DFT results

crystal & space group & case & theory & remark & result \\
\hline
In$_{4}$TeSe$_{2}$S & P3m1 & P3m1 order with 25% unlike pairs & PBE0 & - & calculated band gap 1.6 eV \\
GaSe & - & sheet, on the lattice of GaS & RPBE & - & calculated band gap 2.2 eV \\
Co6ZrVGe5 & P-6m2 & - & rev-vdW-DF2 & doubtful: it includes the strain energy of another functional's geometry & formation energy -0.3 eV/atom \\
RuTa$_{3}$O$_{8}$ & Cm & at 6 GPa & r2SCAN & - & volume 13 Å³/atom \\
CrNbO$_{4}$ & I4$_{1}$md & - & PBE & - & volume 11 Å³/atom \\
HgZnAsBr & R3m & - & MACE-MPA-0 (machine-learned potential) & without LO-TO splitting & highest zone-center phonon 218 cm-1 \\
Mo$_{4}$SeTe$_{7}$ & P3m1 & +1.5% biaxial strain in the (0001) plane & PBE & doubtful: the gap is so narrow that the bands may be inverted & electron effective mass 0.77 m_e \\
GeSiO$_{4}$ & I$\bar{4}$ & +1.5% biaxial strain in the (001) plane & r2SCAN & - & energy relative to the unstrained cell 0.285 meV/atom; mean in-plane stress, positive in tension 0.598 GPa \\